1. (101)-oriented alpha-cristobalite SiO2 with 4.9 Q3 Si-OH surface sites per nm², band of the O-C stretch of CH3 bonded to O (mixed with the bend of CH bonded to two C and Hf; 2 modes per cell) at the reacting site after the step O-H* + Hf(MeCp)2Me(OMe) → O-Hf(MeCp)2(OMe)* + CH4, 1.6 nm² supercell: rev-vdW-DF2 (remark: not checked against measurements; the product may have lower forms) infrared intensity I⊥ (per cell, field perpendicular to the surface plane) 57 km/mol
2. SiMe4 adsorbed on GaN(0001), with OH on three in four of the top Ga atoms and H2O on the rest, molecular adsorption, coverage 0.95 nm⁻²: rev-vdW-DF2//r²SCAN+rVV10 (remark: not checked against measurements; the slab has an unscreened polarization field; the surface is metastable, as it has a lower form) electronic adsorption energy ΔE_ads, exothermic negative -0.33 eV
3. diamond cubic Si, Cu in an interstitial position, net charge 0, spin state S = 1/2, defect symmetry ~Td: r²SCAN on HSE06 geometries (remark: probably depends on the cell's size) total spin population on the Cu atoms 0.11 electrons, total spin population on the Si atoms 0.89 electrons
4. non-crystalline In–Ga–Zn oxide with [In]:[Ga]:[Zn] = 1:1:4, Zn atom (neighbours O at 1.87, 1.89 and 1.94 Å; nearest metal Ga at 2.65 Å; 2.23 Å from the defect) at an O vacancy (charge +2; the missing O was bonded to 1 In and 2 Zn; nearest metals Zn at 1.9 Å, Zn at 2.2 Å, Zn at 2.6 Å, In at 3.0 Å and In at 3.4 Å): HSE06 ΔSCF on r²SCAN geometries (remark: not checked against measurements; a learned potential made the glass; without the cell's charged background, about 0.2 eV higher per unit of positive charge) ΔEB(Zn 2p) with respect to the pristine-film Zn average 0.92 eV
5. amorphous indium-gallium oxide (1:5 In:Ga), O atom (bonded to 2 In and 2 Ga at 1.89 to 2.57 Å), quenched structure 7, no defects: r²SCAN (remark: such values missed their lab check; a learned potential made the glass) oxygen-17 quadrupolar coupling C_Q -4.95 MHz, asymmetry parameter of the nuclear quadrupole interaction 0.33
6. amorphous In-Zn oxide (In:Zn = 1:5), hydroxyl's O at interstitial H (charge +1): r²SCAN ΔSCF (remark: a learned potential made the glass; some sites include a lasting rearrangement of the glass) 1σ spread of the O 1s core-level binding-energy shift over 27 sites 0.38 eV
7. reactant complex of the gas-phase ligand exchange Co(tmeda)Cl2 + SiH2Cl2 → CoH(tmeda)Cl + SiHCl3, quartet; tmeda: tetramethylethylenediamine: r²SCAN-D4//ωB97X-D3(BJ) (remark: not checked against measurements) relative enthalpy ΔH at 298 K (isolated reactants taken as zero) -19.0 kJ mol⁻¹
8. amorphous In-Ga oxide (In:Ga = 3:1), O atom (bonded to 3 In at 2.01 to 2.05 Å), defect-free, quenched sample 5: HSE06 on r²SCAN geometries (remark: such values missed their lab check; a learned potential made the glass) oxygen-17 quadrupolar coupling C_Q 5.33 MHz
9. amorphous HfO2 with 6.7 OH per nm², O atom (in C7H12HfNO; bonded to H and Hf, and to Hf of the surface) of the adsorbed product of the step O-Hf(C5H5)(NMe2)2* + H2O → O-Hf(C5H5)(NMe2)(OH)* + HNMe2 (earlier: HfCp(NMe2)3 binds at O-H and loses NMe2 as HNMe2), coverage 0.84 per nm²: PBEsol ΔSCF on r²SCAN+rVV10 geometries (remark: its lab check passed, but had no case like this; one small patch, and a learned potential made the glass; the product may have lower forms) O 1s core ionization energy (relative to the vacuum level of the surface with no adsorbate, calibrated using one experimental peak) 536.36 eV, O 1s chemical shift referenced to the substrate's own O 1s line 1.85 eV
10. α-Al2O3 in R-3c, complex formed by a substitutional Zr impurity at the Al site and a substitutional N impurity at the O site, q = -1, point group C1: RPBE at r²SCAN's lattice interatomic distance d_N–Al from the defect N, averaged over 2 adjacent Al atoms 1.832 Å
11. MgCl2(10-14) facet, reaction Mg(PF3)* + 2 Cl* → Mg vacancy + MgCl2(PF3)(g) at a top Mg atom (originally bonded to 5 Cl), surface unit cell of 1.56 nm²: HSE06-D3(BJ)//r²SCAN+rVV10 (remark: not checked against measurements) E_des of the etch product 3.58 eV
12. amorphous In2O3 (a-In2O3), O atom (bonded to 4 In; to 3 In without the defect; 2.68 Å from the defect) at interstitial H (charge -1; as a hydroxyl; nearest metals In at 2.5 Å, In at 2.6 Å, In at 2.8 Å, In at 2.8 Å and In at 3.0 Å): r²SCAN (remark: not checked against measurements; a learned potential made the glass; it may ionize in a larger cell; metals trap two of the electrons, and in HSE06 such forms are almost never as stable as charge +1; includes a lasting rearrangement of the glass; without the cell's charged background, about 0.2 eV higher per unit of positive charge; with the core hole its sign may differ) initial-state O 1s core-level binding energy shift relative to the O average in the defect-free film -0.12 eV, initial-state chemical shift of the O 1s XPS binding energy from the same atom's defect-free value -0.04 eV
13. zinc-blende SiGe in F-43m, B on Ge's site next to P on Ge's site, an ordered alloy, charge 0, Cs symmetry, atom: the defect's P, with 4 Si as neighbours: r²SCAN highest local vibrational mode (LVM) frequency with only this atom allowed to move 321 cm^-1, Einstein wavenumber along the intermediate principal axis (all other atoms fixed) 316 cm^-1, Einstein-oscillator wavenumber ν̃_E for one atom vibrating along its axis of smallest force constant in an otherwise rigid lattice 298 cm^-1
14. amorphous In-Ga-Zn oxide (In:Ga:Zn = 10:1:1), O atom (bonded to 2 Ga and 1 Zn; 2.69 Å from the defect) at interstitial H (charge +1; as a hydroxyl; nearest metals Zn at 2.5 Å, In at 2.7 Å, In at 2.8 Å, In at 2.8 Å and In at 3.4 Å): r²SCAN (remark: such values missed their lab check; a learned potential made the glass) oxygen-17 quadrupolar coupling C_Q 3.58 MHz, asymmetry parameter of the nuclear quadrupole interaction 0.34
15. the gas-phase ion-pair formation e⁻ + TiCl3(dmp) → TiCl2(dmp)⁺ + Cl⁻ + e⁻, dmp: 3-dimethylaminopropyl: PBE0-D3(BJ)//ωB97X-D3(BJ) (remark: not checked against measurements) thermochemical threshold Eth(0 K) 6.54 eV
16. 0.25 ML O(hcp)/Ru(0001)-(2×2), C atom (in CH3O; bonded to 3 H and O) of the adsorbed product of the step MeOH → OMe* + H* (MeOH dissociates at a bond to H), surface coverage 0.99 nm⁻²: RPBE ΔSCF on r²SCAN+rVV10 geometries (remark: not checked against measurements; the product may have lower forms) core-level C 1s binding-energy shift (relative to C bonded to 3 H and O in gaseous MeOH, after adding the adsorbate-free surface's work function) -1.60 eV
17. molybdenum (100) (clean starting surface, added fluorine coverage 15.2 nm⁻²), recoil ejection of F from the surface, outermost F atom with 2 F-Mo bonds to the surface, recoil along the outward surface normal, 0.79 nm² cell, 0 K: r²SCAN molecular dynamics (remark: this method missed its lab check on differences between elements' cohesive energies) Eth for recoil ejection 4.82 eV, recoil threshold in units of the frozen-atom removal energy 1.03
18. VN in P-6m2, Be interstitial migration: r²SCAN (remark: not checked against measurements) Em (3D) 5.07 eV, transition-state solution energy of Be, highest saddle, vs. elemental bulk Be 7.04 eV
19. amorphous Ga2O3, O atom (bonded to 3 Ga at 1.81 to 1.86 Å), defect-free, quenched sample 7: HSE06 on r²SCAN geometries (remark: such values missed their lab check; a learned potential made the glass) oxygen-17 quadrupolar coupling C_Q 5.53 MHz
20. F/AlN(0001) at θ = 0.75 F per surface Al, Cl atom (bonded to Al of the surface) of reacted SiH2Cl2 (split into ClH2Si (on Al and F) and Cl (on Al)), surface coverage 1.00 nm⁻²: r²SCAN ΔSCF on r²SCAN+rVV10 geometries (remark: not checked against measurements; the slab has an unscreened polarization field; other products may be lower) Cl 2p3/2 XPS chemical shift referenced to the Cl atom bonded to Si in the free SiH2Cl2 molecule -2.15 eV, initial-state contribution to the Cl 2p3/2 core-level shift relative to Cl bonded to Si in gas-phase SiH2Cl2 -0.75 eV, final-state contribution to the Cl 2p3/2 core-level shift relative to Cl bonded to Si in gas-phase SiH2Cl2 -1.40 eV
21. H2O* + F* → HF* + OH* on Rh(111) predosed to 11.9 F per nm², 1.01 nm² surface supercell: r²SCAN+rVV10//rev-vdW-DF2 (remark: not checked against measurements; an adsorbed state may be short-lived; the slab's lower magnetic state isn't used) ΔE of reaction with adsorbates at infinite separation -0.14 eV
22. interfacial C in the Ir(111)/N-TiN(111) coincidence interface (N-terminated TiN), Γ = 1/1.02 atoms/nm², 16:13 interface supercell, twisted by 13.9°, TiN lattice strained 0.8% and 0.8%: GGA-PBEsol (remark: not checked against measurements; an idealized interface, with no sites tried inside the TiN) solute trapping energy at the most stable trap site relative to an interstitial site in bulk Ir, negative if trapped -1.83 eV
23. 2H-MoSe2 (P63/mmc) with Cl on 1% of the Se sites (3.2×10²⁰ cm⁻³), bulk layered crystal, periodic array of neutral dopants, at the undoped r2SCAN+rVV10 lattice, site symmetry 3m, no spin-orbit coupling: r²SCAN on r²SCAN+rVV10 geometries (remark: not checked against measurements; another form is close in energy, and other methods may prefer it) doped-to-undoped band velocity ratio at the Fermi surface, corrected for supercell band folding 1.01, unfolded spectral weight at the Fermi level 81 %, Cl band character at EF 1.0 %, Fermi-surface band character from the original atom on the dopant site, before substitution 0.2 %
24. non-crystalline In–Ga–Zn oxide with [In]:[Ga]:[Zn] = 2:1:2, O atom (bonded to 1 In and 3 Zn; 3.64 Å from the defect) at an O vacancy holding one H (charge +1; as H on metal; the missing O was bonded to 2 Ga and 1 Zn; nearest metals Ga at 1.7 Å, Zn at 2.1 Å, Ga at 2.8 Å, Zn at 2.9 Å and In at 3.4 Å): LAK on r²SCAN geometries (remark: such values missed their lab check; a learned potential made the glass; includes a lasting rearrangement of the glass) oxygen-17 quadrupolar coupling C_Q 2.13 MHz
25. gaseous Co(CF3)(CO)4, name: tetracarbonyl(trifluoromethyl)cobalt: G0W0@ωB97X-D3(BJ)//ωB97X-D3(BJ) (remark: not checked against measurements) EB of occupied level 19 (numbered from the HOMO, degenerate levels grouped) 39.8 eV
26. a Si vacancy with added 4 H near the interface of SiO2 on the polar faces of 4H-SiC, 0.7 Å into the 4H-SiC from interface 1, the Si face, (0001), of 4H-SiC against SiO2: HSE (remark: one site in one model; one charge is only metastable; the defect moves or rebonds away from this site; includes a wider rearrangement of the stack; its depth differs with its charge; a broken-symmetry spin state; this method missed its lab check) Fermi level above the 4H-SiC VBM at which charge states +3 and +2 have equal formation energy -1.29 eV
27. non-crystalline In–Ga–Zn oxide with [In]:[Ga]:[Zn] = 2:3:1, In atom (with a share of the trapped electrons; neighbours O at 2.13, 2.15, 2.18 and 2.20 Å; nearest metal In at 2.77 Å; 2.04 Å from the defect) at an O vacancy with one H 2.6 Å away (charge -1; as H on metal; the missing O was bonded to 3 In; the metals nearest to the vacant site are In at 1.5 Å, In at 2.0 Å, In at 2.3 Å, Ga at 3.1 Å and Zn at 3.2 Å): r²SCAN (remark: such values missed their lab check, which had only other elements; a learned potential made the glass; metals trap two of the electrons, and in HSE06 such forms are almost never as stable as charge +1) ¹¹⁵In quadrupolar coupling constant C_Q 175 MHz, asymmetry parameter of the nuclear quadrupole interaction 0.31
28. Al7ScN8 in Cm, substitutional Bi impurity at the Al site, ordered-alloy cell, site 2a, N coordination number 4, mean interatomic distance to these N atoms 1.91 Å: HSE zero-phonon line for electron capture in charge state +1 3.03 eV, structural relaxation energy after a defect of charge +1 captures an electron 0.68 eV, avg. phonon energy (e⁻ capture at q = +1) 75 meV, Huang–Rhys factor S (lower bound, electron capture, q = +1) 9.1, classical NMP barrier (e⁻ capture, initial charge state +1) 2.03 eV, vertical emission energy for radiative electron capture by the +1 state 2.35 eV
29. the aqueous cleavage of the Ge-O bond of Ge(SiH3)3-OH (a cluster model of SiGe) by HF2⁻, 3 further explicit waters, etchant at 1 mol/L, associative path: PBE0-D3(BJ)/SMD//B3LYP-D4 (remark: this method missed its lab check) ΔG‡ at 25 °C (maximum rise in G from the reactants or any prior minimum) 52.2 kJ mol⁻¹, base-10 logarithm of the per-bond Eyring rate in s⁻¹ at 25 °C and an etchant concentration of 1 mol L⁻¹ 3.7
30. amorphous In-Ga-Zn oxide (In:Ga:Zn = 1:4:1), Ga atom (bonded to 4 O; 2.90 Å from the defect) at an O vacancy holding one H (charge -1; as H on metal; the missing O was bonded to 2 Ga and 1 Zn; nearest metals Zn at 1.6 Å, Ga at 1.7 Å, Ga at 1.9 Å, Ga at 3.2 Å and Ga at 3.2 Å): HSE06 on r²SCAN geometries (remark: such values missed their lab check; a learned potential made the glass; metals trap two of the electrons, and in HSE06 such forms are almost never as stable as charge +1) gallium-71 quadrupolar coupling C_Q -23.5 MHz
31. amorphous InGaZnO4 (a-InGaZnO4), Ga atom (with a share of the trapped electrons; neighbours O at 1.84, 1.91 and 1.91 Å; nearest metal In at 2.64 Å; 1.71 Å from the defect) at an O vacancy with one H 2.2 Å away (charge -1; as H on metal; the missing O was bonded to 1 In, 1 Ga and 1 Zn; the metals nearest to the vacant site are In at 1.6 Å, Ga at 1.7 Å, Zn at 2.5 Å, Zn at 2.7 Å and Ga at 3.7 Å): r²SCAN ΔSCF (remark: not checked against measurements; a learned potential made the glass; metals trap two of the electrons, and in HSE06 such forms are almost never as stable as charge +1; without the cell's charged background, about 0.2 eV higher per unit of positive charge) ΔEB(Ga 2p) with respect to the pristine-film Ga average -0.14 eV
32. orthorhombic antipolar HfO2 (space group No. 61, Pbca) containing silicon on 3.12% and tin on 3.12% of its cation sites, zero pressure, one Hf30SiSnO64 SQS: DFT-LDA (remark: not checked against measurements) energy relative to the polar o-phase (Pca2_1) -4.9 meV per formula unit